Simulation summary

Compound, Space group, System, Method, Result
BaVNiP₂, "I4̄m2, tetragonal", -, LDA, "average DOS within approximately ±0.2 eV of the Fermi level 0.572 states/eV per atom; degree of spin polarisation around EF 32.27 %; maximum local spin moment 0.696 Bohr magnetons; magnetocrystalline anisotropy per atom (positive favours an easy axis over an easy plane) 0.003 meV/atom; volumetric magnetocrystalline anisotropy Kmc (positive for easy axis, negative for easy plane) 0.029 MJ/m³; local orbital moment on the most magnetic species -0.007 Bohr magnetons"
Ga₆PAs₅, "C2, monoclinic", +3% uniaxial strain parallel to [100], HSE06, longest As–X distance (X = first-shell neighbor) 2.484 Å; average Poisson strain -0.732 %
PdGe2, C2/m, -, PBEsol, volume 17.2 Å³/atom
CsNa₂AgO₂, "I4/mmm, tetragonal", -, r2SCAN, volume 19.0 Å³/atom